DFT results

| Crystal | Symmetry | System | Method | Remark | Result |
|---|---|---|---|---|---|
| BaRhTeO6 | - | (11-20)-cut slab, ~8 Å thick, indexed on the ordered crystal's axes, outermost O replaced by S | DFT (r2SCAN) | - | DOS within ~0.2 eV of EF 0.217 states/eV per atom; spin polarization near the Fermi level 91.92 %; largest local spin magnetic moment μ_spin 0.221 Bohr magnetons |
| MgCd2Zn2S5 | Cm | - | hybrid DFT (HSE06) | - | min. internuclear distance 2.344 angstrom |
| I | C2 | Se substituting for I (site 3 of 4), 1 in 24 | PET-OMat-S+D3(BJ) (machine-learned potential) | - | energy of substitution 0.80 eV |
| In3GaAl4N8 | Cm | neutral vacancy on the N sublattice (V_N) (site 2 of 8), 32-atom cell, chemical potentials of the pure elements | optPBE-vdW | doubtful: it includes the strain energy of another functional's geometry | formation enthalpy 3.79 eV |
| Zn2BiVO6 | P-1 | O-site As (As_O) (site 1 of 6), 1 out of 24 | DFT (PBEsol) | - | net magnetic moment of the simulation cell (spin only) 1 Bohr magnetons; largest local spin magnetic moment μ_spin 0.282 Bohr magnetons |
| VCo7 | Fm-3m | neutral vacancy on the Co sublattice (v_Co) (next to 10 Co and 2 V), 32-atom supercell | DFT (r2SCAN) | doubtful | DOS within ~0.4 eV of EF 0.793 states/eV per atom; spin polarization near the Fermi level -64.63 %; net magnetic moment of the simulation cell (spin only) 37.28 Bohr magnetons; largest local spin magnetic moment μ_spin 2.063 Bohr magnetons |
| NbW4Mo2 (100) | Fmm2 | thickness t = 7.9 Å | HISS | doubtful: it includes the strain energy of another functional's geometry | surface energy γ 4.25 J/m^2 |
| Mn4AlC2As | P-6m2 | (11-20) surface, 7.3 Å film | DFT-LDA | doubtful: it includes the strain energy of another functional's geometry | surface energy γ 2.31 J/m^2 |